Relaxed structures from a DFT study of interstitial H in amorphous In-Sn oxide (In:Sn = 5:1)

They can include metastable forms and reference structures, such as a clean host or a free molecule. Learned potentials proposed many of the starting structures, and made any amorphous part.

A periodic cell (HIn50O95Sn10, charge -1), relaxed in r2SCAN:
156
Lattice="12.693 0 0 0 12.693 0 0 0 12.693" pbc="T T T"
In 0.941 6.875 0.05
In 8.003 9.004 0.015
Sn 3.389 0.723 0.13
In 11.927 3.282 0.083
In 3.479 4.45 0.189
O 11.684 7.584 0.271
O 2.856 7.762 0.277
In 2.589 10.069 0.521
O 5.765 4.662 0.687
O 8.68 5.375 0.928
O 9.83 9.755 1.033
O 3.782 2.558 1.121
O 0.501 9.956 1.147
O 2.336 12.109 1.141
O 5.225 0.277 1.164
O 0.13 1.752 1.207
In 5.915 2.511 1.194
In 0.135 12.315 1.337
O 7.038 10.405 1.411
O 7.869 2.164 1.52
Sn 6.905 6.189 1.604
In 8.895 11.617 1.916
In 9.249 3.675 2.03
O 11.424 4.137 2.03
O 8.128 7.833 1.996
O 3.168 5.112 2.129
O 1.001 7.058 2.249
O 10.882 12.132 2.305
In 3.314 7.13 2.454
O 2.921 9.221 2.552
O 5.477 7.233 2.795
In 9.964 8.701 2.845
In 12.658 2.531 3.128
In 0.706 9.04 3.113
O 7.483 5.02 3.171
In 6.902 9.044 3.185
In 3.649 3.448 3.295
In 12.277 5.909 3.314
O 10.368 6.675 3.251
O 7.576 12.561 3.338
In 5.555 0.056 3.358
O 5.506 2.216 3.374
O 0.769 12.153 3.37
O 2.054 2.22 3.529
O 8.658 10.112 3.739
O 3.792 11.8 3.805
O 8.991 2.881 3.963
O 11.538 9.533 3.955
O 0.274 4.26 4.27
In 11.648 11.913 4.292
In 2.292 0.405 4.445
Sn 3.56 9.803 4.373
O 4.905 4.643 4.503
O 5.542 9.768 4.532
O 11.745 1.425 4.586
In 6.976 3.382 4.553
In 8.867 6.012 4.551
O 3.471 7.604 4.798
O 1.634 9.914 4.811
O 0.273 7.316 4.9
O 7.405 7.534 4.891
In 5.437 6.702 5.072
In 8.098 11.857 5.228
In 10.053 2.1 5.587
O 10.07 12.113 5.58
O 5.922 12.178 5.704
O 3.628 1.744 5.901
O 8.065 4.665 5.876
O 2.222 4.848 5.939
In 11.7 8.634 5.993
O 10.935 4.041 6.14
O 9.995 7.189 6.096
Sn 0.292 4.154 6.264
In 1.862 6.878 6.306
O 12.357 10.902 6.268
O 8.145 1.183 6.363
In 4.081 3.97 6.37
O 3.635 10.198 6.431
O 1.825 12.565 6.43
O 6.008 2.996 6.489
Sn 5.651 10.32 6.603
O 7.695 10.331 6.689
In 8.202 8.204 6.842
Sn 1.585 10.581 6.753
In 5.566 1.043 6.992
O 5.236 5.728 7.016
O 5.874 8.342 6.959
O 0.671 2.445 7.222
O 1.1 8.613 7.33
In 10.184 5.451 7.508
O 0.089 5.754 7.469
In 10.75 11.625 7.491
O 10.548 1.27 7.599
Sn 2.455 1.427 7.593
O 10.605 9.489 7.568
In 6.957 4.497 7.729
O 8.194 6.228 7.987
O 3.313 3.193 8.159
Sn 8.611 1.348 8.368
O 2.863 6.579 8.376
In 4.801 7.397 8.411
O 4.059 0.547 8.54
O 8.545 3.364 8.575
O 5.584 10.82 8.578
O 1.926 10.825 8.732
O 6.684 0.998 8.83
In 12.064 1.919 8.878
O 8.401 8.778 8.904
O 9.038 12.003 8.855
O 11.2 3.903 8.962
O 10.724 6.696 9.234
O 1.421 0.961 9.349
In 7.551 10.624 9.257
O 11.788 12.279 9.283
O 5.591 4.039 9.399
In 1.724 8.341 9.387
In 10.613 8.75 9.505
In 3.315 4.732 9.556
In 12.481 5.467 9.653
O 3.75 8.836 9.824
In 3.865 11.185 9.762
In 8.062 6.984 9.931
In 5.22 1.89 10.048
O 5.977 6.983 10.059
O 1.377 4.038 10.153
O 9.423 1.5 10.335
O 0.018 9.433 10.294
Sn 0.614 11.404 10.25
In 9.714 3.727 10.437
O 1.031 6.835 10.637
O 8.236 5.128 10.894
O 10.152 10.181 10.913
In 10.214 12.241 10.895
Sn 1.706 2.135 10.98
O 12.358 2.091 11.029
O 3.64 2.996 11.043
In 6.198 4.834 11.249
O 7.071 10.271 11.235
O 4.681 0 11.25
O 4.088 5.703 11.332
O 2.296 11.175 11.268
O 11.365 4.954 11.515
O 9.199 7.797 11.477
H 1.262 4.593 11.644
In 4.638 7.895 11.648
O 6.464 2.486 11.717
O 12.147 11.798 11.984
In 8.336 1.645 12.255
O 4.5 9.892 12.448
In 10.109 6.265 12.501
In 11.528 9.653 12.465
O 8.793 12.365 12.545
O 9.851 3.028 12.556
In 5.938 11.388 12.575
O 1.287 4.684 12.651
O 6.441 7.362 12.675

A periodic cell (HIn50O95Sn10, charge -1), relaxed in HSE06:
156
Lattice="12.693 0 0 0 12.693 0 0 0 12.693" pbc="T T T"
In 7.977 8.998 0.027
Sn 3.383 0.718 0.104
In 11.906 3.256 0.093
In 0.934 6.859 0.054
In 3.492 4.449 0.161
O 11.688 7.577 0.246
O 2.836 7.752 0.28
In 2.578 10.071 0.522
O 5.79 4.66 0.63
O 8.694 5.397 0.949
O 5.215 0.268 1.14
In 5.92 2.515 1.143
O 3.793 2.556 1.086
O 9.815 9.72 1.053
O 2.329 12.113 1.115
O 0.091 1.747 1.241
O 0.51 9.945 1.175
O 7.028 10.406 1.403
In 0.137 12.322 1.355
O 7.864 2.183 1.507
Sn 6.897 6.194 1.587
In 8.903 11.585 1.931
In 9.243 3.683 2.02
O 11.412 4.119 2.041
O 8.101 7.83 2.007
O 3.215 5.123 2.094
O 0.985 7.045 2.269
O 10.894 12.081 2.317
In 3.32 7.138 2.426
O 2.927 9.219 2.552
O 5.462 7.228 2.786
In 9.943 8.686 2.867
In 0.71 9.021 3.126
In 12.642 2.526 3.157
In 3.648 3.444 3.244
O 7.434 5.051 3.164
In 6.887 9.045 3.185
In 5.572 0.072 3.319
O 5.503 2.225 3.33
In 12.259 5.907 3.336
O 10.354 6.671 3.295
O 7.578 12.536 3.347
O 0.753 12.246 3.394
O 2.049 2.248 3.539
O 8.641 10.093 3.721
O 3.813 11.831 3.797
O 11.542 9.506 3.941
O 8.966 2.936 3.956
O 0.234 4.263 4.302
In 11.638 11.95 4.303
In 2.317 0.432 4.447
Sn 3.568 9.83 4.355
In 6.943 3.401 4.517
O 4.854 4.631 4.492
O 5.537 9.776 4.528
O 11.64 1.446 4.574
In 8.83 6.016 4.557
O 3.479 7.615 4.794
O 1.65 9.927 4.795
O 0.257 7.322 4.934
O 7.369 7.526 4.9
In 5.422 6.676 5.037
In 8.101 11.877 5.248
In 10.022 2.2 5.611
O 10.075 11.957 5.601
O 5.939 12.192 5.729
O 8.009 4.669 5.84
O 3.614 1.767 5.9
O 2.191 4.903 5.981
In 11.685 8.678 5.971
O 9.967 7.246 6.099
O 10.916 4.089 6.177
Sn 0.28 4.199 6.292
In 1.9 6.933 6.263
O 12.392 10.902 6.264
O 8.219 1.182 6.356
In 4.069 3.99 6.359
O 3.645 10.242 6.399
O 1.84 12.586 6.419
O 5.999 2.987 6.459
Sn 5.65 10.331 6.603
O 7.68 10.32 6.676
Sn 1.609 10.6 6.748
In 8.148 8.191 6.842
In 5.53 1.056 6.988
O 5.256 5.727 6.987
O 5.865 8.366 6.998
O 0.655 2.479 7.203
O 1.202 8.626 7.333
In 10.275 5.565 7.519
O 0.001 5.762 7.517
In 10.785 11.622 7.507
O 10.569 1.249 7.617
Sn 2.44 1.46 7.58
O 10.708 9.497 7.615
In 6.984 4.467 7.705
O 8.228 6.2 7.978
O 3.29 3.229 8.125
Sn 8.624 1.307 8.373
O 2.894 6.556 8.384
In 4.823 7.362 8.417
O 4.049 0.593 8.536
O 8.518 3.305 8.592
O 5.576 10.828 8.581
O 1.936 10.888 8.719
O 6.684 0.988 8.793
In 12.07 1.927 8.886
O 8.421 8.776 8.888
O 9.041 11.971 8.861
O 11.192 3.89 9.004
O 1.411 1.029 9.314
O 10.712 6.704 9.305
In 7.541 10.603 9.253
O 11.809 12.25 9.314
O 5.607 4.025 9.383
In 1.753 8.28 9.381
In 10.652 8.755 9.518
In 3.31 4.719 9.552
In 12.467 5.439 9.709
In 3.847 11.206 9.736
O 3.756 8.811 9.829
In 8.099 6.975 9.909
In 5.25 1.881 10.043
O 6.01 6.964 10.058
O 1.389 4.036 10.173
O 9.425 1.459 10.342
O 0.061 9.386 10.258
Sn 0.608 11.333 10.261
In 9.683 3.698 10.425
O 1.031 6.81 10.644
O 8.242 5.124 10.887
O 10.209 10.155 10.936
In 10.233 12.212 10.904
Sn 1.72 2.135 10.964
O 12.386 2.091 11.047
O 3.656 2.987 11.018
In 6.201 4.859 11.204
O 7.096 10.306 11.245
O 4.662 12.671 11.242
O 4.09 5.7 11.31
O 2.297 11.151 11.256
O 9.151 7.787 11.502
O 11.371 4.944 11.554
In 4.62 7.885 11.646
O 6.489 2.427 11.704
H 1.272 4.59 11.662
O 12.169 11.756 12.001
In 8.358 1.612 12.268
O 9.839 3.027 12.535
In 10.101 6.264 12.48
In 11.52 9.65 12.526
O 4.485 9.863 12.473
In 5.901 11.358 12.573
O 8.877 12.366 12.581
O 1.312 4.688 12.66
O 6.406 7.381 12.692

A periodic cell (In50O95Sn10), relaxed in r2SCAN:
155
Lattice="12.693 0 0 0 12.693 0 0 0 12.693" pbc="T T T"
O 6.471 7.388 0.024
In 8.023 8.982 0.032
Sn 3.712 0.882 0.108
In 11.952 3.389 0.116
In 0.984 7.426 0.153
In 3.221 4.672 0.337
O 3.106 7.129 0.363
O 11.606 7.687 0.362
In 2.651 10.493 0.578
O 5.735 4.75 0.787
O 0.74 9.637 0.8
O 8.694 5.388 0.925
O 9.838 9.805 1.003
O 2.274 12.536 0.958
O 3.855 2.658 1.148
O 5.326 0.276 1.218
O 12.608 1.83 1.319
In 5.961 2.682 1.335
In 12.662 12.514 1.269
O 7.054 10.364 1.437
O 7.896 2.222 1.544
Sn 6.93 6.195 1.646
In 8.835 11.619 1.909
O 8.167 7.827 2.02
In 9.295 3.715 2.056
O 11.46 4.25 2.091
O 2.951 5.052 2.341
O 1.014 7.199 2.307
O 10.814 12.146 2.288
O 2.951 9.26 2.498
In 3.334 7.085 2.568
In 10.007 8.701 2.793
O 5.509 7.204 2.862
In 0.763 9.271 3.012
O 0.748 11.752 3.121
In 12.663 2.669 3.197
O 7.545 4.966 3.182
In 6.939 9.012 3.236
O 10.399 6.702 3.296
O 7.556 12.562 3.347
In 5.533 0.053 3.414
In 3.632 3.377 3.361
In 12.335 5.988 3.374
O 2.027 2.115 3.515
O 5.528 2.218 3.455
O 8.702 10.11 3.737
O 3.737 11.779 3.746
O 11.581 9.525 3.907
O 9.091 2.859 3.987
In 11.618 11.816 4.231
In 2.118 0.257 4.319
O 0.392 4.34 4.354
Sn 3.577 9.768 4.369
O 11.903 1.309 4.547
O 5.553 9.803 4.514
In 7.075 3.33 4.615
O 4.87 4.647 4.556
In 8.893 6.018 4.57
O 3.482 7.601 4.809
O 1.657 9.892 4.83
O 7.412 7.52 4.924
O 0.279 7.284 4.996
In 5.444 6.664 5.171
In 8.102 11.853 5.221
O 10.082 12.19 5.545
In 10.151 1.986 5.556
O 5.898 12.172 5.68
O 8.036 4.71 5.897
O 3.621 1.766 5.952
In 11.704 8.614 6.009
O 10.007 7.168 6.132
O 10.964 3.969 6.17
O 2.252 4.837 6.242
O 12.337 10.895 6.235
O 8.126 1.176 6.328
In 4.11 3.887 6.402
Sn 0.299 4.184 6.36
In 1.844 6.902 6.373
O 3.639 10.173 6.438
O 1.811 12.547 6.357
O 6.048 2.986 6.513
Sn 5.661 10.313 6.584
O 7.695 10.315 6.657
Sn 1.575 10.574 6.754
In 8.228 8.19 6.862
O 5.852 8.309 6.913
In 5.524 1.032 6.957
O 0.673 2.416 7.223
O 5.158 5.696 7.175
O 1.045 8.654 7.373
In 10.243 5.451 7.548
O 12.691 5.817 7.491
O 10.534 9.505 7.536
In 10.729 11.63 7.471
O 10.508 1.252 7.585
Sn 2.425 1.37 7.615
In 6.967 4.507 7.769
O 8.213 6.221 8.054
Sn 8.554 1.36 8.337
O 3.501 2.992 8.333
O 2.846 6.771 8.395
O 4.014 0.383 8.496
In 4.774 7.605 8.473
O 8.555 3.359 8.573
O 5.584 10.702 8.579
O 1.891 10.865 8.734
O 6.63 0.965 8.794
In 11.999 1.932 8.839
O 8.99 12.013 8.827
O 8.329 8.748 8.922
O 11.21 3.959 9.005
In 3.45 4.885 9.278
O 10.771 6.754 9.26
In 7.539 10.616 9.296
O 11.73 12.321 9.289
O 1.361 1.032 9.417
O 5.617 3.95 9.419
In 1.667 8.479 9.447
In 10.52 8.773 9.489
O 1.459 4.242 9.614
In 12.506 5.591 9.744
In 3.875 11.222 9.744
In 5.126 1.859 9.949
In 7.935 6.966 9.996
O 3.71 8.921 9.956
O 5.829 6.987 10.133
Sn 0.625 11.574 10.245
O 9.336 1.513 10.339
O 12.659 9.583 10.324
In 9.711 3.751 10.458
Sn 1.506 2.669 10.796
O 1.039 7.001 10.794
O 8.146 5.084 10.9
O 10.04 10.228 10.876
In 10.119 12.28 10.865
O 12.283 2.173 10.985
O 3.362 2.103 11.221
O 4.061 5.216 11.25
O 6.99 10.133 11.231
O 2.313 11.326 11.246
In 6.145 4.678 11.33
O 4.826 12.585 11.273
O 9.189 7.787 11.45
O 11.37 5.02 11.535
O 6.317 2.461 11.779
In 4.671 7.944 11.762
O 12.087 11.851 12.007
In 8.273 1.696 12.267
In 11.486 9.715 12.362
O 1.373 3.837 12.455
In 10.128 6.312 12.538
O 8.625 12.373 12.518
O 9.863 3.037 12.555
O 4.469 9.889 12.627
In 6.022 11.362 12.595
